First-principles data

According to HSE06, the N_O–Ti_Hf center in monoclinic HfO2 (charge +2, spin 1/2, on the O site with 3 Hf at a mean 2.08 Å, about C1 symmetry, nucleus: Hf with 6 O at 2.04 to 2.23 Å and 1 N at 2.34 Å, 2.34 Å from the atom with the most spin) (remark: hardly checked against measurements for such a metal; the isotropic part lacks core polarization) has a smallest-magnitude principal value of the ¹⁷⁷Hf hyperfine tensor of -10.4 MHz, a ¹⁷⁷Hf principal hyperfine coupling constant (middle by magnitude) of -10.8 MHz and a principal component of A(¹⁷⁷Hf) with the largest absolute value of -12.1 MHz.
According to HSE06, the F_O–Ti_Hf center in ordered Hf0.5Zr0.5O2 (Pc) (polar orthorhombic phase, Hf and Zr in alternate (001) planes, charge +2, spin 1/2, on the O site with 1 Hf and 2 Zr at a mean 2.11 Å, about C1 symmetry, nucleus: Hf with 7 O at 2.11 to 2.22 Å, 2.16 Å from the atom with the most spin) (remark: hardly checked against measurements for such a metal; the isotropic part lacks core polarization) has a smallest-magnitude principal value of the ¹⁷⁷Hf hyperfine tensor of -14.5 MHz, a ¹⁷⁷Hf principal hyperfine coupling constant (middle by magnitude) of -14.6 MHz and a principal component of A(¹⁷⁷Hf) with the largest absolute value of -16.1 MHz.